First-principles data

DFT (PBEsol) gives trigonal SrBe2P2 (space group P-3m1) (remark: doubtful) a mean high-frequency relative permittivity of 10.20 and a zero-frequency electronic refractive index (directional average) of 3.194.

hybrid DFT (HSE06) gives cubic MgTlF3 (space group Pm-3m) (at p = 8 GPa) a calculated E_gap of 5.10 eV.

r²SCAN+D3(BJ)-ATM predicts that LiNbO3-type zinc metastannate ((11-20) in-plane biaxial strain of +3%) has a calculated smallest direct gap of 1.672 eV. Experimentally, unstrained ZnSnO3 (R3c) has a band gap of 3.4 eV.

hybrid DFT (HSE06) gives TlSe-type thallium indium ditelluride (at p = 6 GPa) a calculated E_gap of 0.16 eV. When TlInTe2 (I4/mcm) at ambient pressure is measured, the band gap is 0.86 eV (indirect).

DFT (r2SCAN) gives monoclinic VTaC (space group P21/m) a near-Fermi-level density of states (DOS, window half-width ≈ 0.2 eV) of 0.333 states/eV per atom, a polarization-averaged intraband plasma energy of 2.915 eV and a mean ρ_0 × λ over crystal directions of 23.55 10⁻¹⁶ Ω m².

GW (G₀W₀@HSE06) predicts that Li2TlAsBr6 (space group R-3) has a calculated smallest direct gap of 4.112 eV.

PET-OMAD-S (machine-learned potential) predicts that trigonal CMo2 (space group P-3m1) (remark: without LO-TO splitting) has a top zone-centre optical mode of 636 1/cm.

DFT (PBEsol) gives orthorhombic CdMg2SSe2 (space group Imm2) a V/N of 25.5 A^3/atom.

r²SCAN+D4 predicts that Bi3AsSe6 (space group R3m) (+1% biaxial strain in the (0001) plane) has a calculated smallest direct gap of 0.297 eV.

PET-OMAD-S (machine-learned potential) gives In7N3Sb4 (space group R3) (at 6 GPa) a V/N of 22.4 A^3/atom.

DFT (r2SCAN) predicts that orthorhombic Rb2PN5 (space group Fmmm) has a frequency of the highest optical mode at Γ in the computed cell of 2083 1/cm and an energy relative to the composition-weighted average of RbN3 and RbP3 in their I4/mcm forms of 85.84 meV/atom.

DFT (r2SCAN) predicts that Sc2SbTe (space group P-6m2) (on the lattice of Sc2SbSe) has a near-Fermi-level density of states (DOS, window half-width ≈ 0.2 eV) of 0.444 states/eV per atom, an average Fermi velocity of 4.781 10⁵ m/s, a polarization-averaged intraband plasma energy of 3.516 eV, a bare in-plane plasma frequency ω_p,ab of 3.353 eV, a c-axis unscreened plasma energy of 3.822 eV and a mean ρ_0 × λ over crystal directions of 20.49 10⁻¹⁶ Ω m².

DFT (PBEsol) gives Pd3PtSi8 (space group Pm-3m) an E_form of -0.34 eV/atom.

rVV10 gives monoclinic Zr4P2Se3S (space group Pm) (under uniaxial strain of -2.25% in the [100] direction, other dimensions fixed) a strain energy per atom of 5.224 meV/atom and a uniaxial stress (+ tensile, − compressive) of -3.388 GPa.

DFT (r2SCAN) predicts that Mo3Cu (space group P2/m) (on the lattice of Mo3Ag) has a mean nearest-neighbour (NN) spacing of 2.657 Å and a mean Cu-site bond distance (CN = 14) of 2.928 Å.

r²SCAN+D3(BJ) predicts that rhombohedral CaMgAsCl (space group R-3m) has an E_form of -1.75 eV/atom.

HSE06+BSE gives trigonal La2CN2O2 (space group P-3m1) (remark: doubtful) a binding energy of the first direct exciton of 0.926 eV and an index of refraction n at a wavelength of 589 nm accounting for electron-hole attraction of 2.050.

DFT (r2SCAN) predicts that cubic Mg3HgSe4 (space group P-43m) (+2.4% biaxial strain in (111), no Poisson relaxation) has a mean nearest-neighbour (NN) spacing of 2.616 Å, a shortest Se–neighbor distance in the first coordination shell of 2.599 Å and a longest Se bond length in the first coordination shell of 2.725 Å.

hybrid DFT (HSE06) gives tetragonal TiTa2Nb3 (space group P4/mmm) (-1.5% axial strain in the [110] direction) a calculated E_gap of 0.00 eV.

DFT (PBEsol) predicts that Sn3Ge5 (space group P-4m2) has a V/N of 27.1 A^3/atom.

optB88-vdW predicts that monoclinic La4S4TeSe (space group C2/m) has a calculated E_gap of 2.08 eV.

PET-OMat-S (machine-learned potential) predicts that hexagonal Ba2AuCuP2 (space group P-6m2) has a V/N of 25.2 A^3/atom.

HISS+SOC predicts that tetragonal ZrVSi (space group P4/nmm) has a lowest optical-branch frequency at the BZ center (negative for an imaginary mode) of 154.7 1/cm.

hybrid DFT (HSE06) gives cubic SrCaCdGa (space group F-43m) an E_form of -0.34 eV/atom.